Calculated properties

compound	system	method	result
aluminum nitride (AlN)	Hf–vacancy defect pair (HfAl–VAl), charge -1, spin 1/2, about C1 symmetry, nucleus: N with 3 Al at 1.87 to 1.89 Å, with the most spin	DD-PBE0 on HSE06 geometries	isotropic hyperfine parameter A_iso of ¹⁴N 28.6 MHz; ¹⁴N dipolar HFCC A_dip (A∥ = A_iso + 2A_dip) 37.7 MHz; ¹⁴N nuclear quadrupole coupling constant 5.53 MHz; net spin within the atom's Voronoi cell 0.835 electrons
gallium nitride (GaN)	Ca–In defect pair (CaGa–InGa), charge +1, spin 1, about Cs symmetry, nucleus: N with 3 Ga at 1.96 to 1.99 Å and 1 Ca at 2.26 Å, with the most spin, mean of 2 alike	DFT-HSE06	isotropic hyperfine parameter A_iso of ¹⁴N 13.7 MHz; ¹⁴N dipolar HFCC A_dip (A∥ = A_iso + 2A_dip) 17.7 MHz; ¹⁴N nuclear quadrupole coupling constant 3.93 MHz; asymmetry parameter η 0.03; net spin within the atom's Voronoi cell 0.749 electrons; spin-up minus spin-down s occupation in the atom's PAW sphere 0.019 electrons